crystal  case  functional  remark  energy of the equally strained parent crystal relative to the unstrained bulk monoclinic (P21/c) phase [meV per cation]
unsupported 8-cation-layer (101) slab cleaved from ferroelectric o-Hf0.5Zr0.5O2 (Pca21)  polar axis c, Hf and Zr in alternate planes, at -1.5% biaxial strain, bare, faces named by its polarization as cut  r2SCAN on r2SCAN+rVV10 geometries  not checked against measurements  79.5
unsupported 8-cation-layer (101) slab cleaved from ferroelectric o-ZrO2 (Pca21)  polar axis along c, under +1.5% biaxial strain, clean surfaces  PBEsol on r2SCAN+rVV10 geometries  not checked against measurements  73.5
unsupported (112) nanosheet comprising 8 cationic layers of t-HfO2 (P42/nmc)  orientation referred to a 3.6 Å × 3.6 Å × 5.2 Å cell, in-plane strain εxx = εyy = -3%, uncovered faces  PBEsol on r2SCAN+rVV10 geometries  not checked against measurements  196.3